DFT results

With r²SCAN, we obtain for a (001)-oriented surface of W5Pt2 in I4/mmm an E_surf of 2.42 J/m².
With r2SCAN+rVV10, we obtain for the (011) surface of Tl2WO4 in P212121 an E_surf of 0.31 J/m².